Simulation summary

Crystal & Space group & Method & Remark & Mean electron mass [m_e] \\
\hline
GaAl4N5 & I-4 & r²SCAN & doubtful & 0.38 \\
PbGe2Si5 & I-42m & GLLB-SC & - & 0.24 \\